Within r²SCAN, the (100) face of Fe3Au in P4/mmm is found to have a surface energy per unit area of 1.87 J m-2.
Within r²SCAN, the (111) face of rock-salt GeSe in Fm-3m (remark: perhaps lowered by a distortion) is found to have a surface energy per unit area of 0.19 J m-2.
The (111) face of Bi2CoFeO6 in P4mm was studied in r²SCAN, where its surface energy per unit area equals 0.91 J m-2.
The (10-11) face of Mn7F16 in R-3 was studied in r2SCAN+U, where its surface energy per unit area equals 0.51 J m-2.
Within r²SCAN, the (011) face of double perovskite NaLa2RuO6 is found to have a surface energy per unit area of 1.03 J m-2.
Within r²SCAN, the (120) face of Ti4ZnGa5 in P4/m is found to have a surface energy per unit area of 1.59 J m-2.
Within r²SCAN, the (10-14) face of YBO3 in R-3c is found to have a surface energy per unit area of 0.92 J m-2.
Within r2SCAN+rVV10, the (110) surface of In2Te2Se in Cc (remark: may be polar) is found to have a surface energy per unit area of 0.52 J m-2.